DFT results

| compound | symmetry | system | method | remark | theoretical band gap [eV] |
|---|---|---|---|---|---|
| KIO2F2 | P-421m | - | DFT-HSE06 | - | 5.8 |
| ZnBeS₂ | I4̄2d | - | DFT-HSE06 | - | 4.2 |
| Na₃VSeS₃ | P2₁ | - | DFT-HSE06 | - | 1.8 |
| YB₃O₆ | P6̄c2 | - | DFT-HSE06 | - | 6.0 |
| LiSbTe₂ | R3̄m | - | DFT-HSE06 | - | 1.1 |
| Zr(BO₃)F | Pmma | - | DFT-HSE06 | - | 5.2 |
| CaSbS₂Br | Pnma | - | DD-r2SCANH with spin-orbit coupling | - | 2.5 |
| Pb₂ZnWO₆ | I4mm | - | DFT-HSE06 | - | 3.4 |
| (H3O)ReO4 | P41 | - | DD-r2SCANH with spin-orbit coupling | - | 7.5 |
| KSnS | P3̄m1 | - | DFT-HSE06 | - | 0.0 |
| La₂O₂Se | I4/mmm | - | DD-r2SCANH with spin-orbit coupling | - | 3.9 |
| PdPt₂In₂Ga | Cmmm | - | r2SCAN+rVV10 | - | 0.0 |
| CsNdO₂ | P6₃/mmc | - | DFT-HSE06 | 4f levels left out | 4.2 |
| ZnAsS₃ | C2/m | - | DFT-HSE06 | - | 2.4 |
| PmTaO4 | P21/c | start: r²SCAN | GW (G₀W₀@r2SCAN) | 4f levels left out | 5.7 |
| K₂SnGeH₆ | R3m | - | G0W0 with spin-orbit coupling | - | 3.4 |
| MnO(OH) | Cm | - | DFT-r2SCAN | - | 1.3 |
| LiI3 | R32 | - | r2SCAN+D4 | - | 1.2 |
| LiAgSO₄ | I4̄ | - | DFT-HSE06 | - | 4.5 |
| LuPaO₄ | I4₁/amd | - | DFT-PBEsol | - | 2.6 |
| Sr₂MgWN₄ | I4̄ | - | DFT-HSE06 | - | 3.8 |
| LiNbO3-type ZnGeO₃ | - | - | DFT-r2SCAN | - | 2.5 |
| Cs2PdI4Br2 | Imm2 | - | DFT-HSE06 | - | 1.0 |
| PbZn₄Te₅ | P3m1 | - | DFT-HSE06 | - | 1.8 |